First-principles data

| Crystal | Case | Method | Remark | Result |
|---|---|---|---|---|
| amorphous 1:4:1 indium-gallium-zinc oxide | Ga atom (neighbours O at 1.88, 1.92, 1.93, 1.95 and 1.97 Å; nearest metal Ga at 2.93 Å; 2.12 Å from the defect) at an O vacancy (charge +2; the missing O was bonded to 3 Ga; nearest metals Ga at 1.8 Å, Ga at 2.1 Å, Ga at 2.3 Å, In at 2.8 Å and Ga at 3.3 Å) | LAK ΔSCF on r2SCAN geometries | not checked against measurements; a learned potential made the glass; includes a lasting rearrangement of the glass; without the cell's charged background, about 0.2 eV higher per unit of positive charge | ΔE<sub>B</sub>(Ga 2p) with respect to the pristine-film Ga average 0.13 eV |
| amorphous 2:1:2 indium-gallium-zinc oxide | Ga atom (neighbours O at 1.88, 1.88 and 1.90 Å; H at 1.57 Å; nearest metal In at 2.98 Å; 1.57 Å from the defect) at an O vacancy holding one H (charge +1; as H on metal; the missing O was bonded to 3 In and 1 Ga; nearest metals Ga at 1.8 Å, In at 2.4 Å, In at 2.5 Å, In at 2.5 Å and Ga at 3.6 Å) | HSE06 ΔSCF on r2SCAN geometries | not checked against measurements; a learned potential made the glass; without the cell's charged background, about 0.2 eV higher per unit of positive charge | ΔE<sub>B</sub>(Ga 2p) with respect to the pristine-film Ga average 0.32 eV |
| Ga<sub>2</sub>O<sub>3</sub> in the amorphous state | Ga atom (neighbours O at 1.77, 1.86 and 1.92 Å; H at 1.56 Å; nearest metal Ga at 2.94 Å; 1.56 Å from the defect) at an O vacancy holding two H (charge 0; as two H on metals; the missing O was bonded to 4 Ga; nearest metals Ga at 1.8 Å, Ga at 2.1 Å, Ga at 2.2 Å, Ga at 2.3 Å and Ga at 3.2 Å) | r2SCAN ΔSCF | not checked against measurements; a learned potential made the glass | ΔE<sub>B</sub>(Ga 2p) with respect to the pristine-film Ga average -0.12 eV |
| a-Ga-Zn-O (cation ratio Ga:Zn = 1:2) | Ga atom (neighbours O at 1.83, 1.84 and 1.84 Å; H at 1.68 Å; nearest metal Zn at 3.01 Å; 1.68 Å from the defect) at an O vacancy holding one H (charge -1; as H on metal; the missing O was bonded to 2 Ga and 1 Zn; nearest metals Zn at 1.6 Å, Ga at 1.8 Å, Zn at 3.0 Å, Ga at 3.2 Å and Zn at 3.3 Å) | HSE06 ΔSCF on r2SCAN geometries | not checked against measurements; a learned potential made the glass; metals trap two of the electrons, and in HSE06 such forms are almost never as stable as charge +1; without the cell's charged background, about 0.2 eV higher per unit of positive charge | ΔE<sub>B</sub>(Ga 2p) with respect to the pristine-film Ga average 0.74 eV |
| InGaZnO<sub>4</sub> in the amorphous state | Ga atom (with a share of the trapped electrons; neighbours O at 1.88, 1.89 and 1.92 Å; nearest metal In at 2.74 Å; 1.74 Å from the defect) at an O vacancy (charge 0; the missing O was bonded to 1 In, 1 Ga and 2 Zn; nearest metals In at 1.7 Å, Ga at 1.7 Å, Zn at 2.4 Å, Zn at 2.8 Å and In at 3.6 Å) | LAK ΔSCF on r2SCAN geometries | not checked against measurements; a learned potential made the glass | ΔE<sub>B</sub>(Ga 2p) with respect to the pristine-film Ga average -0.44 eV |
| amorphous 2:1:3 indium-gallium-zinc oxide | Ga atom (neighbours O at 1.89, 1.90, 2.02 and 2.02 Å; H at 1.68 Å; nearest metal Zn at 2.72 Å; 1.68 Å from the defect) at interstitial H (charge -1; as H on metal; nearest metals Ga at 1.7 Å, Zn at 2.0 Å, Zn at 2.4 Å, Zn at 2.8 Å and Zn at 3.2 Å) | HSE06 ΔSCF on r2SCAN geometries | not checked against measurements; a learned potential made the glass; usually not the lowest form at this charge; without the cell's charged background, about 0.2 eV higher per unit of positive charge | ΔE<sub>B</sub>(Ga 2p) with respect to the pristine-film Ga average -0.45 eV |
| amorphous In-Ga-Zn oxide (In:Ga:Zn = 2:3:1) | Ga atom (neighbours O at 1.78, 1.85 and 1.90 Å; H at 1.59 Å; nearest metal In at 3.08 Å; 1.59 Å from the defect) at an O vacancy holding one H (charge -1; as H on metal; the missing O was bonded to 2 In and 1 Ga; nearest metals Ga at 1.8 Å, In at 2.2 Å, In at 2.2 Å, Ga at 3.4 Å and In at 3.5 Å) | LAK ΔSCF on r2SCAN geometries | not checked against measurements; a learned potential made the glass; it may ionize in a larger cell; metals trap two of the electrons, and in HSE06 such forms are almost never as stable as charge +1; includes a lasting rearrangement of the glass; without the cell's charged background, about 0.2 eV higher per unit of positive charge | ΔE<sub>B</sub>(Ga 2p) with respect to the pristine-film Ga average 0.28 eV |
| a-In-Ga-O (cation ratio In:Ga = 1:5) | Ga atom (with a share of the trapped electrons; neighbours O at 1.92, 1.95 and 2.20 Å; nearest metal Ga at 2.81 Å; 1.52 Å from the defect) at an O vacancy holding one H (charge -1; as H on metal; the missing O was bonded to 1 In and 3 Ga; nearest metals Ga at 1.5 Å, Ga at 2.1 Å, Ga at 2.1 Å, In at 2.3 Å and In at 3.5 Å) | HSE06 ΔSCF on r2SCAN geometries | not checked against measurements; a learned potential made the glass; metals trap two of the electrons, and in HSE06 such forms are almost never as stable as charge +1; without the cell's charged background, about 0.2 eV higher per unit of positive charge | ΔE<sub>B</sub>(Ga 2p) with respect to the pristine-film Ga average -0.46 eV |
| non-crystalline HfO<sub>2</sub> layer over a non-crystalline InGaZnO<sub>4</sub> underlayer | Ga atom (bonded to 4 O at 1.82 to 1.90 Å; 2.9 Å from the defect's centre; 6.9 Å into the amorphous InGaZnO4 from the interface) at an O vacancy (charge +2; 5.2 Å into the amorphous InGaZnO4 from the interface) in a stack | r2SCAN ΔSCF on HSE06 geometries | atoms' shifts narrowly missed their lab check; one small model of the interface; includes a wider rearrangement of the stack; atoms move off their sites | Ga 2p core-level shift relative to the same atom in the defect-free structure -0.15 eV |
| a-Ga-Zn-O (cation ratio Ga:Zn = 1:1) | Ga atom (with a share of the trapped electrons; neighbours O at 1.82, 1.89 and 1.90 Å; nearest metal Zn at 2.41 Å; 2.09 Å from the defect) at an O vacancy holding one H (charge -1; as H on metal; the missing O was bonded to 2 Ga and 2 Zn; nearest metals Zn at 1.9 Å, Ga at 2.1 Å, Ga at 2.1 Å, Zn at 2.2 Å and Zn at 3.2 Å) | LAK ΔSCF on r2SCAN geometries | not checked against measurements; a learned potential made the glass; metals trap two of the electrons, and in HSE06 such forms are almost never as stable as charge +1; without the cell's charged background, about 0.2 eV higher per unit of positive charge | ΔE<sub>B</sub>(Ga 2p) with respect to the pristine-film Ga average -1.18 eV |
| slab of GaN with Si<sub>3</sub>N<sub>4</sub>-covered polar faces | Ga atom (bonded to 3 N at 1.87 to 1.89 Å; 2.7 Å from the defect's centre; 1.1 Å into the GaN from the interface at the Ga face (0001) of GaN) at an N vacancy (charge +1; 1.5 Å into the amorphous Si3N4 from the interface at the Ga face (0001) of GaN) in a stack | r2SCAN ΔSCF on HSE06 geometries | atoms' shifts narrowly missed their lab check; one small model of the interface; a bond of the stack has broken | Ga 2p core-level shift relative to the same atom in the defect-free structure 0.74 eV |
| amorphous 1:3:2 indium-gallium-zinc oxide | Ga atom (neighbours O at 1.80, 1.81 and 1.81 Å; H at 1.72 Å; nearest metal Zn at 2.97 Å; 1.72 Å from the defect) at an O vacancy holding one H (charge -1; as H on metal; the missing O was bonded to 2 In, 1 Ga and 1 Zn; nearest metals Ga at 1.8 Å, In at 1.9 Å, Zn at 2.6 Å, In at 3.0 Å and Ga at 3.6 Å) | HSE06 ΔSCF on r2SCAN geometries | not checked against measurements; a learned potential made the glass; it may ionize in a larger cell; metals trap two of the electrons, and in HSE06 such forms are almost never as stable as charge +1; without the cell's charged background, about 0.2 eV higher per unit of positive charge | ΔE<sub>B</sub>(Ga 2p) with respect to the pristine-film Ga average 0.13 eV |
| amorphous 10:1:1 indium-gallium-zinc oxide | Ga atom (neighbours O at 1.83, 1.85, 1.86 and 1.89 Å; nearest metal In at 3.21 Å), defect-free, melt-quenched sample 3 | r2SCAN ΔSCF | not checked against measurements; a learned potential made the glass | ΔE<sub>B</sub>(Ga 2p) with respect to the pristine-film Ga average 0.08 eV |
| pseudomorphic Al<sub>0.5</sub>Ga<sub>0.5</sub>N/GaN(0001) | Ga atom (bonded to 4 N at 1.95 to 1.97 Å; 1.0 Å into the GaN from the interface at the Ga face (0001) of GaN) in a stack | HSE06 ΔSCF | atoms' shifts narrowly missed their lab check; one small model of the interface; the alloy is an ordered stand-in | Ga 2p chemical shift from the average binding energy in the bulk-like region of the GaN 0.13 eV |
| a-In-Ga-O (cation ratio In:Ga = 3:1) | Ga atom (neighbours O at 1.78, 1.83, 1.87 and 1.88 Å; nearest metal In at 3.01 Å), defect-free, melt-quenched sample 4 | r2SCAN ΔSCF | not checked against measurements; a learned potential made the glass | ΔE<sub>B</sub>(Ga 2p) with respect to the pristine-film Ga average 0.05 eV |
| SiO2 on the polar faces of GaN | Ga atom (bonded to 3 N at 1.89 to 2.00 Å and 1 O at 2.01 Å; 2.2 Å from the defect's centre; 0.4 Å into the GaN from the interface at the N face (000-1) of GaN) at interstitial H (charge +1; 2.5 Å into the GaN from the interface at the N face (000-1) of GaN) in a stack | PBEsol ΔSCF on HSE06 geometries | atoms' shifts narrowly missed their lab check; one small model of the interface | shift in the gallium 2p core-electron binding energy from its mean inside the pristine GaN 1.37 eV; initial-state component of the Ga 2p binding-energy shift, referenced to the average peak position inside the pristine GaN 1.19 eV; screening contribution to the Ga 2p core-level shift, referenced to the average inside the GaN without the defect 0.18 eV |